First-principles data

According to r2SCAN, F$_8$Na$_2$RbSn (No. 10) has an E$_{hull}$ of 24 meV atom⁻¹, a cohesive energy per atom of 3.80 eV/atom, a mass density of 3.43 g/cc and a DFT+SOC formation energy of -2.697 eV/atom. According to r2SCAN, Rh$_5$Sb$_3$Sr (No. 63) has a nearest-neighbour Rh–Sb distance of 2.51 Å and a nearest-neighbour Sr–Sb distance of 3.47 Å. At the r²SCAN+U level, FeLi$_3$Ni$_3$O$_8$ (No. 2) shows an avg. Bader vol. (Li) of 2.9 Å3, an avg. Bader vol. (Ni) of 7.2 Å3, an avg. Bader vol. (Fe) of 7.4 Å3 and an avg. Bader vol. (O) of 12.3 Å3. At the r2SCAN level, CrPt$_2$V (No. 123) shows an avg. Bader vol. (V) of 9.7 Å3, an avg. Bader vol. (Cr) of 10.2 Å3 and an avg. Bader vol. (Pt) of 18.6 Å3. At the r2SCAN level, Hf2Cu2Zn15 (R-3m) shows a ⟨ε$_2$^inter⟩ (800–2500 nm) of 44. At the r²SCAN+SOC level, Bi$_2$NaO$_4$Rb (No. 5) shows a r2SCAN+SOC band gap of 2.35 eV. According to r2SCAN, the 193Ir Mössbauer spectrum of CeIr3B2 (P6/mmm) has an Ir isomer shift relative to Ir metal of 0.05 mm/s. According to r²SCAN+U, Y2NiRhO6 (P21/c) has a number of electrons in occupied 2p states per O atom of 5.0 and an O 2p-band center vs. E$_F$ (occupied states) of -3.38 eV.